Simulation summary

At the r2SCAN+rVV10//rev-vdW-DF2 level, Ir(Me-amd)(CO)2 adsorbed on Ir(111) precovered with 6.2 CH3 per nm² (1.61 nm² cell, Me-amd: N,N'-dimethylacetamidinate) (remark: a rough estimate, and no saddle) shows an E_pen through the adlayer (relative to the gas phase) of -0.15 eV.